First-principles data

r2SCAN+rVV10 gives Eu3Bi2Te2S4 in R-3m (remark: the magnetic order is undecided) a magnetic moment of 1.91 μB per atom.
GGA-PBEsol gives Pb15 S3 V2 in No. 164 a magnetic moment of 0.00 μB per atom.
r2SCAN+U predicts that Mn1 Ni2 O3 in No. 164 has a magnetic moment of 0.00 μB per atom.
r2SCAN+D4 gives Cl2 O1 Si1 in No. 2 a magnetic moment of 0.00 μB per atom.
HSE06 hybrid DFT predicts that ordered InSe0.5S0.5 in No. 160 has a magnetic moment of 0.00 μB per atom.
HSE06+D3 gives BaVS3 in Cmc21 a magnetic moment of 0.00 μB per atom.
r2SCAN meta-GGA predicts that DyTaO4 in C2/c (remark: 4f moments left out) has a magnetic moment of 0.00 μB per atom.
r2SCAN+rVV10 predicts that Br2 Cl2 Cu1 Rb2 in No. 64 (remark: the magnetic order is undecided) has a magnetic moment of 0.00 μB per atom.
r2SCAN meta-GGA predicts that Ba2 Cu1 O3 in No. 71 has a magnetic moment of 0.00 μB per atom.
r2SCAN+rVV10 predicts that Cu1 O3 Pb2 in No. 72 has a magnetic moment of 0.00 μB per atom.
r2SCAN meta-GGA predicts that Ca1 K2 O4 Pb1 in No. 12 has a magnetic moment of 0.00 μB per atom.
r2SCAN+rVV10 predicts that olivine Mn2GeS4 has a magnetic moment of 0.00 μB per atom.
r2SCAN+U gives B1 Mn1 O3 in No. 62 a magnetic moment of 0.80 μB per atom.
GGA-PBE predicts that As2 O8 Pb3 in No. 166 has a magnetic moment of 0.00 μB per atom.
r2SCAN+U predicts that Li20Co11O32 in C2 (remark: the magnetic order is undecided) has a magnetic moment of 0.08 μB per atom.
r2SCAN meta-GGA predicts that Br1 Cu2 Gd1 I4 in No. 87 has a magnetic moment of 0.00 μB per atom.
r2SCAN meta-GGA predicts that λ-EuBO3 has a magnetic moment of 1.20 μB per atom.
r2SCAN meta-GGA gives Co1 K1 Li1 O2 in No. 14 a magnetic moment of 0.00 μB per atom.
r2SCAN meta-GGA gives LuY3H4 in Fm-3m a magnetic moment of 0.00 μB per atom.
GGA-PBE gives Zr3Co5Al3 in P3m1 a magnetic moment of 0.00 μB per atom.
r2SCAN+rVV10 gives Ac2 Cs2 Pb1 S5 in No. 160 a magnetic moment of 0.00 μB per atom.
r2SCAN meta-GGA gives VSeCl in I41md a magnetic moment of 0.67 μB per atom.
HSE06 hybrid DFT predicts that Lu1 Nb1 O6 Pb2 in No. 146 has a magnetic moment of 0.00 μB per atom.
r2SCAN meta-GGA gives Cl3 Cs1 Ni1 in No. 194 a magnetic moment of 0.00 μB per atom.